r2SCAN meta-GGA gives monoclinic BiScKCsS4 (P2/m, monoclinic) a hole mass (harmonic mean over directions) of 0.829 m_e. r²SCAN+rVV10 predicts that ScGaAl2N4 (Pmm2) (remark: doubtful) has a hole mass (harmonic mean over directions) of 0.890 m_e. GGA-PBEsol gives tetragonal GaAlZnSe4 (I-4, tetragonal) a hole mass (harmonic mean over directions) of 0.333 m_e, a shear modulus (Hill average) of 25.72 GPa, a Young's modulus (Hill average) of 64.18 GPa, an elastic constant C11 of 61.62 GPa, an elastic constant C12 of 29.42 GPa and an elastic constant C13 of 33.32 GPa. r²SCAN+D3(BJ) predicts that LiAgGa2Te4 (I-4) has a hole mass (harmonic mean over directions) of 0.308 m_e. r2SCAN meta-GGA gives tetragonal Zn2AsI (I-42d, tetragonal) (remark: doubtful) a hole mass (harmonic mean over directions) of 0.304 m_e. rev-vdW-DF2 gives monoclinic ZrHf2S4Se2 (Cm, monoclinic) a hole mass (harmonic mean over directions) of 0.671 m_e and an energy of mixing from Hf3S4Se2 and Zr3S4Se2 in the P31m structure of 0.944 meV/atom. LMBJ gives rhombohedral ordered Sc0.5In0.5N (R3m, rhombohedral) (remark: doubtful) a hole mass (harmonic mean over directions) of 1.058 m_e. r2SCAN meta-GGA gives orthorhombic B4PAsSb2 (Pmm2, orthorhombic) a hole mass (harmonic mean over directions) of 0.223 m_e.